Simulation summary

According to r2SCAN+rVV10, Ti3Os3SiP2 (P-62m) has a formation enthalpy of -0.9 eV per atom.
According to HSE06 hybrid DFT, Li8TaO6 (P-1) has a HSE06 birefringence at 193 nm of 0.187 and a HSE06 refractive index at 193 nm of 2.21.
At the r2SCAN meta-GGA level, the (202̄1) face of trigonal YMg₄Al₇C₈ (#156) shows a surface energy γ of 1.4 J/m².
At the optB86b-vdW level, HfBeSn (P-6m2) shows a magnetic moment per atom of 0.0 Bohr magnetons per atom.